Q: What does r²SCAN+rVV10 give for a single germanium atom on the (0001) face of rhenium?
A: The nearest Re neighbor distance at the minimum-energy binding site is 2.53 Å, the z$_{ad}$ − z$_{top}$(clean) at the lowest-energy site is 1.97 Å, the Bader charge q in the most favorable site is -0.01 e, the abs(μ$_{spin}$) on the adatom (Hirshfeld, lowest site) is 0.00 μ_B and the hcp-site energy referenced to the fcc site is 0.187 eV.